Computed values

r2SCAN gives TiFe3CoAu (space group R3m) (remark: doubtful) a mean density of states in a window of roughly ±0.4 eV centred on EF of 0.690 states/eV per atom, a spin polarisation of the electronic states near the Fermi level of -52.56 %, an ω_max(Γ) of the simulation cell of 367.3 cm⁻¹, a largest single-site spin moment (m_max) of 2.735 Bohr magnetons and a mixing energy relative to TiCo4Au and TiFe4Au in the F-43m structure of -26.58 meV/atom.
PBEsol predicts that TiZrN (space group Cmmm, #65) has a mean density of states in a window of roughly ±0.4 eV centred on EF of 0.553 states/eV per atom, a G_Hill of 113.2 GPa, an E_VRH of 285.8 GPa, an ω_max(Γ) of the simulation cell of 594.8 cm⁻¹, a mixing energy relative to Zr2N and Ti2N in the Pnnm structure of 28.59 meV/atom and a νH of 0.263.
r2SCAN+D3(BJ)-ATM predicts that In6CdZn2Y3 (space group C2/m, #12) (uniaxial strain ∥ [010]: -1%) has a mean density of states in a window of roughly ±0.4 eV centred on EF of 0.325 states/eV per atom, a total energy per atom referenced to zero strain of 0.779 meV/atom and a uniaxial tensile stress (negative in compression) of -1.208 GPa.
HISS predicts that Al3Cr (space group I4/mmm, #139) has a mean density of states in a window of roughly ±0.4 eV centred on EF of 0.206 states/eV per atom and a largest single-site spin moment (m_max) of 3.687 Bohr magnetons.
TPSS gives Mo3ZrSe2Te6 (space group P3m1, #156) a mean density of states in a window of roughly ±0.4 eV centred on EF of 0.292 states/eV per atom.
r2SCAN+SOC predicts that Al4W2Nb5Ti (space group I4mm, #107) (under +2.4% shear between [110] and [001]) has a mean density of states in a window of roughly ±0.4 eV centred on EF of 0.670 states/eV per atom, a total energy per atom referenced to zero strain of 2.049 meV/atom and a shear stress component of 1.674 GPa.
HISS gives Ba2Ga3Si (space group P6/mmm) (-3% biaxial strain in the (11-20) plane) a mean density of states in a window of roughly ±0.4 eV centred on EF of 0.351 states/eV per atom, a total energy per atom referenced to zero strain of 19.44 meV/atom and an avg. in-plane stress (+ = tension) of -3.864 GPa.
PBEsol predicts that TaPt3 (space group Fmmm) has a mean density of states in a window of roughly ±0.4 eV centred on EF of 0.441 states/eV per atom and an ω_max(Γ) of the simulation cell of 184.6 cm⁻¹.
vdW-DF-cx predicts that W3S8O (space group Cmmm) (at 8 GPa) has a mean density of states in a window of roughly ±0.4 eV centred on EF of 0.556 states/eV per atom.
SCAN+rVV10 gives GaAuHf (space group P-6m2, #187) (remark: doubtful: it relaxed to a cell whose proportions differ from the given one's by over 8%) a mean density of states in a window of roughly ±0.4 eV centred on EF of 0.243 states/eV per atom.
LDA gives Ti2C (space group Fd-3m) a mean density of states in a window of roughly ±0.4 eV centred on EF of 0.545 states/eV per atom.
PBEsol predicts that Ni2MoTi3 (space group P4/mmm, #123) has a mean density of states in a window of roughly ±0.4 eV centred on EF of 1.074 states/eV per atom.